Calculated properties

transition-state theory on r²SCAN+rVV10 (no better than guessing on published processes) gives the initial uptake of HfCl4 after the inhibitor benzotriazole (100 Pa; a layer with a one-molecule gap in each cell wherever it stays) on bare Cu(111) versus amorphous SiO2 with 4.1 OH per nm² (precursor at 10 Pa) (remark: this method missed its lab check on sticking probabilities; first steps on ideal surfaces, not a film's selectivity; one patch of a glass that a learned potential made; the limits are for a further step that takes 1 s or no time; the slab has a lower form; this approach missed its lab check on selectivity; uptake on Cu(111) may be too high; uptake on SiO2 may be too low) a lower limit of log10 of the uptake-rate ratio Cu(111)/SiO2 at 250 °C of -13.1, a lower limit of log10 of the uptake-rate ratio Cu(111)/SiO2 at 350 °C of -11.5, an upper bound on log10 of the uptake-rate ratio, Cu(111) to SiO2, at 250 °C of 1.7 and an upper bound on log10 of the uptake-rate ratio, Cu(111) to SiO2, at 350 °C of 0.9.